CdHgTeSe (Cm, #8) / hybrid DFT (HSE06) / volume per atom 32 Å³ per atom
Sb4Se4TeS (P2/m) / SCAN+rVV10 / volume per atom 28 Å³ per atom